Simulation summary

At the RPBE-D3//r2SCAN+rVV10 level, HCOOH adsorption on Si(100)-2×1 with a single F on each atom of every dimer (molecular adsorbate, areal density 0.85 nm⁻²) (remark: not checked against measurements; at best metastable, as a reacted form is lower in r2SCAN+rVV10) shows an adsorption energy (negative if bound) of -0.51 eV. At the RPBE-D3//r2SCAN+rVV10 level, SiMe3(NHSiMe3) adsorbed on bare GaAs(110) (molecular adsorbate, areal density 0.74 nm⁻²) (remark: the same calculation in r2SCAN+rVV10 missed its lab check) shows an adsorption energy (negative if bound) of -0.65 eV. According to RPBE-D3//r2SCAN+rVV10, AlEt3 adsorbed on GaN(0001), with OH on three in four of the top Ga atoms and H2O on the rest (molecular adsorbate, areal density 0.95 nm⁻²) (remark: not checked against measurements; the slab has an unscreened polarization field; counts from the monomer, though the vapour can be largely dimers; the surface is metastable, as it has a lower form; at best metastable, as a reacted form is lower in r2SCAN+rVV10) has an adsorption energy (negative if bound) of -0.99 eV. According to rev-vdW-DF2, RhH(PF3)4 on NH-precovered Rh(111) (5.7 NH/nm²) (1.57 nm² of surface per periodic cell) (remark: this method missed its lab check on clean surfaces; an adsorbed state may be short-lived) has an adsorption energy E_ads (negative = bound) of -1.05 eV. According to r2SCAN+rVV10//rev-vdW-DF2, CH3 on Co/Si-terminated CoSi(100) with 0.6 iPr-dad nm⁻² preadsorbed (1.56 nm² cell, iPr-dad: 1,4-diisopropyl-1,4-diazabutadiene) (remark: the same calculation in rev-vdW-DF2 missed its lab check on clean surfaces; the energy of spin polarization is rev-vdW-DF2's; the slab's lower magnetic state isn't used) has an adsorption energy E_ads (negative = bound) of -2.28 eV. According to HSE06-D3//r2SCAN+rVV10, GaMe3 adsorbed on amorphous Ta2O5 with 4.7 OH per nm² (molecular adsorbate, areal density 0.79 nm⁻²) (remark: not checked against measurements; one small patch, and a learned potential made the glass; the surface is metastable, as it has a lower form) has an adsorption energy (negative if bound) of -1.32 eV. According to optB88-vdW//rev-vdW-DF2, RhCl3 adsorbed on Si-terminated RhSi(011) (MnP type, axes b < a < c) carrying 20.2 preadsorbed Rh per nm² (1.58 nm² of surface per periodic cell) (remark: the same calculation in rev-vdW-DF2 missed its lab check on clean surfaces; an adsorbed state may be short-lived; it may split as it lands) has an adsorption energy E_ads (negative = bound) of -6.11 eV. At the r2SCAN+rVV10//rev-vdW-DF2 level, ScI3 adsorbed on the H-precovered (10.3 nm⁻²), Al/Sc-terminated Al3Sc(111) surface (1.16 nm² of surface per periodic cell) (remark: the same calculation in rev-vdW-DF2 missed its lab check on clean surfaces) shows an adsorption energy E_ads (negative = bound) of -2.88 eV and a shift in adsorption energy vs. the clean surface (positive if weaker) of 0.83 eV.